Calculated properties

When Al3BN4 (space group Cm) is calculated with DFT-r2SCAN, the ΔEf is -1.31 eV atom⁻¹. When C2GaV5 (space group P63/mmc) is calculated with r²SCAN+rVV10, the ΔEf is -0.46 eV atom⁻¹.